- monoclinic Al7P3As4 in Cm, substitutional Sb impurity at the P site (site 3 of 3), doped with 16.7% antimony: PBEsol computed largest energy gap near the Fermi level 1.155 eV, computed ε(lowest unoccupied) − ε(highest occupied) 1.155 eV